Computed values

Compound	Space group	Theory	L* (CIELAB colour)	a*	b* coordinate in CIELAB colour space	CIE 1976 a,b chroma
C1 Rh1 Ti3	No. 74	DFT (r2SCAN)	74	4	0.00	5
Au1 Cu2 Pt1 Zn4	No. 25	DFT (r2SCAN)	88	1	15	15
Ba2Rh5Sb4	Fmmm	DFT (r2SCAN)	74	1	4	4
Pd5 Zn3	No. 55	DFT (r2SCAN)	82	1	3	3
Hf5 N6 Sc1	No. 12	DFT (r2SCAN)	97	-2	8	8
SrCa4Au5	P4/mmm	DFT (r2SCAN)	69	20	-2	20
Cu1 In5 Ir1 La1	No. 44	DFT (r2SCAN)	81	1	2	2
Hf5 N5 Zr1	No. 12	DFT (r2SCAN)	83	-1	6	6